When V6CrGe [Amm2] is calculated with r2SCAN, the unscreened plasma frequency is 3.48 eV, the Fermi-surface rms average of v$_{F}$ is 2.41 ×10⁵ m/s, the ρ$_{0λ}$ product is 10.8 ×10⁻¹⁶ Ω m², the minimum plasma frequency is 2.74 eV, the ħω_p (max) is 4.12 eV and the ρ × λ (best axis) is 7.98 ×10⁻¹⁶ Ω m². We ran r2SCAN on ScPd6Pb [P4/mmm] and found that its unscreened plasma frequency is 3.85 eV, its Fermi-surface rms average of v$_{F}$ is 5.98 ×10⁵ m/s, its ρ$_{0λ}$ product is 21.9 ×10⁻¹⁶ Ω m², its minimum plasma frequency is 3.79 eV, its ħω_p (max) is 3.96 eV and its ρ × λ (best axis) is 20.1 ×10⁻¹⁶ Ω m². We ran r2SCAN on Sr$_{3}$Pd$_{4}$Zn$_{2}$ [C2/m, no. 12] and found that its unscreened plasma frequency is 4.21 eV, its Fermi-surface rms average of v$_{F}$ is 6.01 ×10⁵ m/s, its ρ$_{0λ}$ product is 17.9 ×10⁻¹⁶ Ω m², its minimum plasma frequency is 3.35 eV, its ħω_p (max) is 5.07 eV and its ρ × λ (best axis) is 13.7 ×10⁻¹⁶ Ω m². When cobalt dioxide [C2/m, no. 12] is calculated with r2SCAN+U, the unscreened plasma frequency is 1.16 eV, the Fermi-surface rms average of v$_{F}$ is 1.81 ×10⁵ m/s, the ρ$_{0λ}$ product is 69.1 ×10⁻¹⁶ Ω m², the minimum plasma frequency is 0.09 eV, the ħω_p (max) is 1.80 eV and the ρ × λ (best axis) is 29.1 ×10⁻¹⁶ Ω m². We ran r2SCAN on Ti$_{3}$VRu$_{4}$ [Pmmm, no. 47] and found that its unscreened plasma frequency is 3.43 eV, its Fermi-surface rms average of v$_{F}$ is 4.31 ×10⁵ m/s, its ρ$_{0λ}$ product is 22.8 ×10⁻¹⁶ Ω m², its minimum plasma frequency is 3.17 eV, its ħω_p (max) is 3.87 eV and its ρ × λ (best axis) is 15.8 ×10⁻¹⁶ Ω m². When Ti$_{2}$Ge [P$\bar{6}$2m, no. 189] is calculated with r2SCAN, the unscreened plasma frequency is 2.62 eV, the Fermi-surface rms average of v$_{F}$ is 2.83 ×10⁵ m/s, the ρ$_{0λ}$ product is 21.1 ×10⁻¹⁶ Ω m², the minimum plasma frequency is 1.57 eV, the ħω_p (max) is 3.96 eV and the ρ × λ (best axis) is 9.22 ×10⁻¹⁶ Ω m². We ran r2SCAN on TaCo$_{4}$B$_{2}$ [Cmmm, no. 65] and found that its unscreened plasma frequency is 4.56 eV, its Fermi-surface rms average of v$_{F}$ is 3.89 ×10⁵ m/s, its ρ$_{0λ}$ product is 10.8 ×10⁻¹⁶ Ω m², its minimum plasma frequency is 4.16 eV, its ħω_p (max) is 4.78 eV and its ρ × λ (best axis) is 9.34 ×10⁻¹⁶ Ω m². We ran r2SCAN on Mg4Pd5In [P4/mmm] and found that its unscreened plasma frequency is 6.94 eV, its Fermi-surface rms average of v$_{F}$ is 9.11 ×10⁵ m/s, its ρ$_{0λ}$ product is 9.69 ×10⁻¹⁶ Ω m², its minimum plasma frequency is 6.77 eV, its ħω_p (max) is 7.03 eV and its ρ × λ (best axis) is 9.11 ×10⁻¹⁶ Ω m². We ran r2SCAN on HfNi$_{4}$Si$_{2}$ [P4$_{2}$/mnm, no. 136] and found that its unscreened plasma frequency is 3.01 eV, its Fermi-surface rms average of v$_{F}$ is 2.67 ×10⁵ m/s, its ρ$_{0λ}$ product is 15.8 ×10⁻¹⁶ Ω m², its minimum plasma frequency is 2.91 eV, its ħω_p (max) is 3.20 eV and its ρ × λ (best axis) is 14.6 ×10⁻¹⁶ Ω m². When Sc2MgMnC [P4/mmm] is calculated with r2SCAN, the unscreened plasma frequency is 2.60 eV, the Fermi-surface rms average of v$_{F}$ is 2.75 ×10⁵ m/s, the ρ$_{0λ}$ product is 23.2 ×10⁻¹⁶ Ω m², the minimum plasma frequency is 2.51 eV, the ħω_p (max) is 2.77 eV and the ρ × λ (best axis) is 19.3 ×10⁻¹⁶ Ω m². When Y3PtGa3Si2 [P-62m] is calculated with r2SCAN, the unscreened plasma frequency is 3.47 eV, the Fermi-surface rms average of v$_{F}$ is 4.72 ×10⁵ m/s, the ρ$_{0λ}$ product is 20.8 ×10⁻¹⁶ Ω m², the minimum plasma frequency is 3.21 eV, the ħω_p (max) is 3.59 eV and the ρ × λ (best axis) is 20.0 ×10⁻¹⁶ Ω m². When cubic Laves phase NdIr$_{2}$ is calculated with r2SCAN, the unscreened plasma frequency is 2.41 eV, the Fermi-surface rms average of v$_{F}$ is 3.33 ×10⁵ m/s and the ρ$_{0λ}$ product is 30.7 ×10⁻¹⁶ Ω m². We ran r2SCAN on TiNbCrIr [F-43m] and found that its unscreened plasma frequency is 3.37 eV, its Fermi-surface rms average of v$_{F}$ is 4.82 ×10⁵ m/s and its ρ$_{0λ}$ product is 22.6 ×10⁻¹⁶ Ω m². We ran r2SCAN on CuAu$_{4}$Si [P$\bar{1}$, no. 2] and found that its unscreened plasma frequency is 5.12 eV, its Fermi-surface rms average of v$_{F}$ is 8.00 ×10⁵ m/s, its ρ$_{0λ}$ product is 15.7 ×10⁻¹⁶ Ω m², its minimum plasma frequency is 4.12 eV, its ħω_p (max) is 6.20 eV and its ρ × λ (best axis) is 11.2 ×10⁻¹⁶ Ω m². When Fe$_{3}$NiAl$_{4}$ [P4/mmm, no. 123] is calculated with r2SCAN, the unscreened plasma frequency is 3.04 eV, the Fermi-surface rms average of v$_{F}$ is 3.83 ×10⁵ m/s, the ρ$_{0λ}$ product is 22.0 ×10⁻¹⁶ Ω m², the minimum plasma frequency is 2.91 eV, the ħω_p (max) is 3.11 eV and the ρ × λ (best axis) is 20.8 ×10⁻¹⁶ Ω m². When Sc$_{3}$AlB$_{4}$ [Pmmm, no. 47] is calculated with r2SCAN, the unscreened plasma frequency is 3.94 eV, the Fermi-surface rms average of v$_{F}$ is 5.31 ×10⁵ m/s, the ρ$_{0λ}$ product is 17.5 ×10⁻¹⁶ Ω m², the minimum plasma frequency is 3.37 eV, the ħω_p (max) is 4.89 eV and the ρ × λ (best axis) is 11.0 ×10⁻¹⁶ Ω m². When Sc$_{2}$TaRu$_{5}$Si$_{2}$ [P4/mbm, no. 127] is calculated with r2SCAN, the unscreened plasma frequency is 2.53 eV, the Fermi-surface rms average of v$_{F}$ is 3.06 ×10⁵ m/s, the ρ$_{0λ}$ product is 25.6 ×10⁻¹⁶ Ω m², the minimum plasma frequency is 2.09 eV, the ħω_p (max) is 3.24 eV and the ρ × λ (best axis) is 16.1 ×10⁻¹⁶ Ω m². When Ba$_{8}$NiAu$_{2}$ [C2/m, no. 12] is calculated with r2SCAN, the unscreened plasma frequency is 1.60 eV, the Fermi-surface rms average of v$_{F}$ is 2.34 ×10⁵ m/s, the ρ$_{0λ}$ product is 48.8 ×10⁻¹⁶ Ω m², the minimum plasma frequency is 1.47 eV, the ħω_p (max) is 1.80 eV and the ρ × λ (best axis) is 40.0 ×10⁻¹⁶ Ω m². When TmAl [Pbcm] is calculated with r2SCAN, the unscreened plasma frequency is 2.46 eV, the Fermi-surface rms average of v$_{F}$ is 2.88 ×10⁵ m/s, the ρ$_{0λ}$ product is 25.8 ×10⁻¹⁶ Ω m², the minimum plasma frequency is 1.88 eV, the ħω_p (max) is 3.10 eV and the ρ × λ (best axis) is 17.0 ×10⁻¹⁶ Ω m². When VCrRuGe [F$\bar{4}$3m, no. 216] is calculated with r2SCAN, the unscreened plasma frequency is 3.32 eV, the Fermi-surface rms average of v$_{F}$ is 3.60 ×10⁵ m/s, the ρ$_{0λ}$ product is 16.9 ×10⁻¹⁶ Ω m² and the current spin polarization is -99 %. When BaPt2Sn2 [P21/m] is calculated with r2SCAN, the unscreened plasma frequency is 3.79 eV, the Fermi-surface rms average of v$_{F}$ is 5.58 ×10⁵ m/s, the ρ$_{0λ}$ product is 20.5 ×10⁻¹⁶ Ω m², the minimum plasma frequency is 2.79 eV, the ħω_p (max) is 4.58 eV and the ρ × λ (best axis) is 14.0 ×10⁻¹⁶ Ω m². We ran r2SCAN on LaAg2Al [Pnma] and found that its unscreened plasma frequency is 2.30 eV, its Fermi-surface rms average of v$_{F}$ is 2.84 ×10⁵ m/s, its ρ$_{0λ}$ product is 28.5 ×10⁻¹⁶ Ω m², its minimum plasma frequency is 2.25 eV, its ħω_p (max) is 2.35 eV and its ρ × λ (best axis) is 26.7 ×10⁻¹⁶ Ω m². When CoIrGe [Pnma, no. 62] is calculated with r2SCAN, the unscreened plasma frequency is 3.48 eV, the Fermi-surface rms average of v$_{F}$ is 3.54 ×10⁵ m/s, the ρ$_{0λ}$ product is 16.5 ×10⁻¹⁶ Ω m², the minimum plasma frequency is 3.00 eV, the ħω_p (max) is 3.76 eV and the ρ × λ (best axis) is 14.4 ×10⁻¹⁶ Ω m². When Ca$_{3}$Pa$_{2}$ZrN$_{6}$ [C2/m, no. 12] is calculated with r2SCAN, the unscreened plasma frequency is 2.59 eV, the Fermi-surface rms average of v$_{F}$ is 2.77 ×10⁵ m/s, the ρ$_{0λ}$ product is 22.2 ×10⁻¹⁶ Ω m², the minimum plasma frequency is 2.06 eV, the ħω_p (max) is 3.26 eV and the ρ × λ (best axis) is 15.5 ×10⁻¹⁶ Ω m².